Q: What does transition-state theory on ωB97M-V//r²SCAN+rVV10 give for Mo(CO)6 adsorbed on a full inhibitor layer of benzotriazole (bound by benzotriazole + OH* → C6H4N3* + H2O; 2.1 per nm²) on amorphous SiO$_{2}$ surface with an OH density of 4.1 nm⁻² (surface cell area 1.45 nm²) (remark: not checked against measurements; one patch of a glass that a learned potential made; the slab has a lower form; with estimated vibrations)?
A: The Arrhenius E$_{a}$ for molecular desorption at 250 °C is 0.67 eV, the log10(k$_{des}$/s⁻¹) for molecular desorption at 150 °C is 8.5, the log10(k$_{des}$/s⁻¹) for molecular desorption at 250 °C is 10.0 and the log10(k$_{des}$/s⁻¹) for molecular desorption at 350 °C is 11.0.

Q: What does transition-state theory on optB88-vdW//r²SCAN+rVV10 give for HfCl4 adsorbed on bare (0001) face of ruthenium (surface cell area 1.01 nm²) (remark: not checked against measurements)?
A: The Arrhenius E$_{a}$ for molecular desorption at 250 °C is 2.27 eV, the log10(k$_{des}$/s⁻¹) for molecular desorption at 150 °C is -9.9, the log10(k$_{des}$/s⁻¹) for molecular desorption at 250 °C is -4.7, the log10(k$_{des}$/s⁻¹) for molecular desorption at 350 °C is -1.2 and the log10(k$_{des}$/s⁻¹) for molecular desorption at 450 °C is 1.3.

Q: What does transition-state theory on optB88-vdW//r²SCAN+rVV10 give for bis(tert-butylimido)bis(dimethylamido)molybdenum adsorbed on amorphous Ta$_{2}$O$_{5}$ surface with an OH density of 4.7 nm⁻² (surface cell area 1.27 nm²) (remark: not checked against measurements; a lower, reacted state exists; crowded by its periodic images; one patch of a glass that a learned potential made; the slab has a lower form)?
A: The Arrhenius E$_{a}$ for molecular desorption at 250 °C is 1.95 eV, the log10(k$_{des}$/s⁻¹) for molecular desorption at 150 °C is -1.4, the log10(k$_{des}$/s⁻¹) for molecular desorption at 250 °C is 3.0, the log10(k$_{des}$/s⁻¹) for molecular desorption at 350 °C is 6.0 and the log10(k$_{des}$/s⁻¹) for molecular desorption at 450 °C is 8.2.

Task: estimate the transition-state theory on ωB97M-V//r²SCAN+rVV10 result for pyrrole adsorbed on amorphous Si3N4 with 4.3 NH2 and 4.3 NH per nm² (1.16 nm² cell) (remark: not checked against measurements; one patch of a glass that a learned potential made; the slab has a lower form).
Answer: Arrhenius E$_{a}$ for molecular desorption at 250 °C 0.70 eV, log10(k$_{des}$/s⁻¹) for molecular desorption at 150 °C 7.9, log10(k$_{des}$/s⁻¹) for molecular desorption at 250 °C 9.5, log10(k$_{des}$/s⁻¹) for molecular desorption at 350 °C 10.5 and log10(k$_{des}$/s⁻¹) for molecular desorption at 450 °C 11.3

Q: What does transition-state theory on optB88-vdW//r²SCAN+rVV10 give for H2O adsorbed on a full inhibitor layer of (dimethylamino)trimethylsilane (bound by SiMe3(NMe2) → SiC3H9* + C2H6N*; 1.3 per nm²) on clean C54-TiSi$_{2}$(001) (surface cell area 1.57 nm²) (remark: r2SCAN+rVV10 missed its lab check on layers' densities and losses; the slab has a lower form)?
A: The Arrhenius E$_{a}$ for molecular desorption at 250 °C is 0.54 eV, the log10(k$_{des}$/s⁻¹) for molecular desorption at 150 °C is 9.3, the log10(k$_{des}$/s⁻¹) for molecular desorption at 250 °C is 10.5, the log10(k$_{des}$/s⁻¹) for molecular desorption at 350 °C is 11.3 and the log10(k$_{des}$/s⁻¹) for molecular desorption at 450 °C is 11.9.

Task: estimate the transition-state theory on rev-vdW-DF2//r²SCAN+rVV10 result for benzoic acid adsorbed on pristine TiN(100) (surface cell area 1.16 nm²) (remark: not checked against measurements).
Answer: Arrhenius E$_{a}$ for molecular desorption at 250 °C 1.40 eV, log10(k$_{des}$/s⁻¹) for molecular desorption at 150 °C 1.9, log10(k$_{des}$/s⁻¹) for molecular desorption at 250 °C 5.1, log10(k$_{des}$/s⁻¹) for molecular desorption at 350 °C 7.3 and log10(k$_{des}$/s⁻¹) for molecular desorption at 450 °C 8.8

Q: What does transition-state theory on optB88-vdW//r²SCAN+rVV10 give for MoCl5 adsorbed on a full inhibitor layer of trimethoxy(propyl)silane (bound by Si(nPr)(OMe)3 → SiC5H13O2* + CH2O* + ½ H2; 2.0 per nm²) on bare (110) face of molybdenum (surface cell area 1.54 nm²) (remark: not checked against measurements; the adsorbed precursor is ionized, so this holds only at about one per cell; with estimated vibrations)?
A: The Arrhenius E$_{a}$ for molecular desorption at 400 °C is 1.93 eV, the log10(k$_{des}$/s⁻¹) for molecular desorption at 250 °C is -1.7, the log10(k$_{des}$/s⁻¹) for molecular desorption at 400 °C is 2.4 and the log10(k$_{des}$/s⁻¹) for molecular desorption at 550 °C is 5.0.

Task: estimate the transition-state theory on ωB97M-V//r²SCAN+rVV10 result for MoO2Cl2 adsorbed on a full inhibitor layer of acetic acid (bound by AcOH + OH* → C2H3O2* + H2O; 4.5 per nm²), less one molecule per cell, on hydroxylated monoclinic ZrO2(-111), with 4.5 bridging OH per nm² (1.33 nm² cell) (remark: not checked against measurements; with estimated vibrations).
Answer: Arrhenius E$_{a}$ for molecular desorption at 400 °C 2.20 eV, log10(k$_{des}$/s⁻¹) for molecular desorption at 250 °C -2.6, log10(k$_{des}$/s⁻¹) for molecular desorption at 400 °C 2.1 and log10(k$_{des}$/s⁻¹) for molecular desorption at 550 °C 5.1

Task: estimate the transition-state theory on ωB97M-V//r²SCAN+rVV10 result for CF3COOH adsorbed on amorphous HfO2 with 6.7 OH per nm² (1.19 nm² cell) (remark: not checked against measurements; one patch of a glass that a learned potential made).
Answer: Arrhenius E$_{a}$ for molecular desorption at 250 °C 1.11 eV, log10(k$_{des}$/s⁻¹) for molecular desorption at 150 °C 4.9, log10(k$_{des}$/s⁻¹) for molecular desorption at 250 °C 7.5, log10(k$_{des}$/s⁻¹) for molecular desorption at 350 °C 9.2 and log10(k$_{des}$/s⁻¹) for molecular desorption at 450 °C 10.4

Q: What does transition-state theory on optB88-vdW//r²SCAN+rVV10 give for (cyclopentadienyl)tris(dimethylamido)hafnium adsorbed on a full inhibitor layer of iodoethane (bound by EtI → C2H4* + I* + ½ H2; 2.7 per nm²) on bare W(110) (1.48 nm² cell) (remark: not checked against measurements; with estimated vibrations)?
A: The Arrhenius E$_{a}$ for molecular desorption at 250 °C is 0.80 eV, the log10(k$_{des}$/s⁻¹) for molecular desorption at 150 °C is 9.5, the log10(k$_{des}$/s⁻¹) for molecular desorption at 250 °C is 11.4 and the log10(k$_{des}$/s⁻¹) for molecular desorption at 350 °C is 12.6.

Q: What does transition-state theory on optB88-vdW//r²SCAN+rVV10 give for bis(ethylcyclopentadienyl)ruthenium adsorbed on H/4H-SiC(0001) (one H on every first-layer Si) (surface cell area 0.98 nm²) (remark: not checked against measurements; crowded by its periodic images; on the hexagonally stacked one of this polytype's two terraces)?
A: The Arrhenius E$_{a}$ for molecular desorption at 250 °C is 0.78 eV, the log10(k$_{des}$/s⁻¹) for molecular desorption at 150 °C is 7.5, the log10(k$_{des}$/s⁻¹) for molecular desorption at 250 °C is 9.3, the log10(k$_{des}$/s⁻¹) for molecular desorption at 350 °C is 10.5 and the log10(k$_{des}$/s⁻¹) for molecular desorption at 450 °C is 11.3.

Task: estimate the transition-state theory on HSE06-D3(BJ)//r²SCAN+rVV10 result for WCl5 adsorbed on native copper oxide modeled as Cu$_{2}$O(100) with 5.6 bridging OH nm⁻² (surface cell area 1.43 nm²) (remark: not checked against measurements; a lower, reacted state exists; an electron probably moves on adsorption; includes a rearrangement of the surface; its electronic state is in doubt).
Answer: Arrhenius E$_{a}$ for molecular desorption at 250 °C 1.94 eV, log10(k$_{des}$/s⁻¹) for molecular desorption at 150 °C -5.5, log10(k$_{des}$/s⁻¹) for molecular desorption at 250 °C -1.1, log10(k$_{des}$/s⁻¹) for molecular desorption at 350 °C 1.9 and log10(k$_{des}$/s⁻¹) for molecular desorption at 450 °C 4.0

Q: What does transition-state theory on rev-vdW-DF2//r²SCAN+rVV10 give for bis(cyclopentadienyl)ruthenium adsorbed on a full inhibitor layer of ethanol (bound by EtOH → C2H5O* + ½ H2; 4.7 per nm²) on bare Cu(111) (1.48 nm² cell) (remark: not checked against measurements; the inhibitors move aside, over an unknown barrier; with estimated vibrations)?
A: The Arrhenius E$_{a}$ for molecular desorption at 250 °C is 0.34 eV, the log10(k$_{des}$/s⁻¹) for molecular desorption at 150 °C is 12.2 and the log10(k$_{des}$/s⁻¹) for molecular desorption at 250 °C is 13.0.

Task: estimate the transition-state theory on rev-vdW-DF2//r²SCAN+rVV10 result for trichloro(cyclopentadienyl)hafnium adsorbed on bare Pt(111) (1.07 nm² cell) (remark: this method missed its lab check on desorption; its electronic state is in doubt).
Answer: Arrhenius E$_{a}$ for molecular desorption at 250 °C 1.38 eV, log10(k$_{des}$/s⁻¹) for molecular desorption at 150 °C 2.2, log10(k$_{des}$/s⁻¹) for molecular desorption at 250 °C 5.3, log10(k$_{des}$/s⁻¹) for molecular desorption at 350 °C 7.4 and log10(k$_{des}$/s⁻¹) for molecular desorption at 450 °C 8.9

Q: What does transition-state theory on HSE06-D3(BJ)//r²SCAN+rVV10 give for HfCl4 adsorbed on a full inhibitor layer of bis(dimethylamino)dimethylsilane (bound by SiMe2(NMe2)2 + H* → SiC4H12N* + C2H7N; 2.0 per nm²) on amorphous TiO$_{2}$ surface with an OH density of 4.1 nm⁻² (surface cell area 1.46 nm²) (remark: not checked against measurements; one patch of a glass that a learned potential made; with estimated vibrations)?
A: The Arrhenius E$_{a}$ for molecular desorption at 250 °C is 1.45 eV, the log10(k$_{des}$/s⁻¹) for molecular desorption at 150 °C is 0.5, the log10(k$_{des}$/s⁻¹) for molecular desorption at 250 °C is 3.8 and the log10(k$_{des}$/s⁻¹) for molecular desorption at 350 °C is 6.1.

Q: What does transition-state theory on HSE06-D3(BJ)//r²SCAN+rVV10 give for (dimethylamino)trimethylsilane adsorbed on hydroxylated rutile SnO2(110), with 4.7 terminal OH and 4.7 bridging OH per nm² (surface cell area 1.29 nm²) (remark: not checked against measurements; a lower, reacted state exists; sensitive to the slab's thickness)?
A: The Arrhenius E$_{a}$ for molecular desorption at 250 °C is 0.72 eV, the log10(k$_{des}$/s⁻¹) for molecular desorption at 150 °C is 9.1, the log10(k$_{des}$/s⁻¹) for molecular desorption at 250 °C is 10.8, the log10(k$_{des}$/s⁻¹) for molecular desorption at 350 °C is 11.9 and the log10(k$_{des}$/s⁻¹) for molecular desorption at 450 °C is 12.6.